DFT results

- monoclinic Pd₃Ge₂O₅ (#12): r²SCAN (remark: the magnetic order is undecided) largest atomic moment 0.30 μB, magnetisation 0.05 T, size of the spin polarisation at Fermi level 13 %
- tetragonal Mn₇Si₂O₁₈ (#136): r2SCAN+U formation energy -2.1 eV per atom
- trigonal Bi₂SnO₆ (#149), compare: mixture: PBEsol volume in PBEsol 14.35 Å³ per atom, formation energy in PBEsol -1.257 eV per atom
- trigonal NiPd₂ (#164): r2SCAN+rVV10 density 11.02 g/cm³, cohesive energy 4.61 eV/atom, states at Fermi level 0.538 per eV per atom
- monoclinic Ti₂SnO₅ (#12): r2SCAN+rVV10 formation energy -2.8 eV per atom
- Hf2TeO6 (C2/c): r2SCAN+rVV10 density 8.93 g/cm³, energy above competing phases 156 meV/atom, cohesive energy 6.47 eV/atom
- monoclinic ErFe₃N₄ (#8): r²SCAN (remark: 4f moments left out) net magnetic moment 0.0 μB per atom
- orthorhombic Hf₂Ga₃ (#43): r²SCAN density 10.82 g/cm³, cohesive energy 4.81 eV/atom, states at Fermi level 0.419 per eV per atom
- cubic Ti₇Si (#229): r²SCAN bulk modulus 114 GPa
- orthorhombic Mg₃B₂N₄ (#72): r²SCAN net magnetic moment 0.0 μB per atom
- Cr2Se2S (Pbcn): r2SCAN+rVV10 bulk modulus 98 GPa
- orthorhombic LiInS₂ (#58): HSE06 computed least direct gap 2.07 eV [experiment: LiInS2 (Pna21): band gap = 3.54 eV (single crystal)]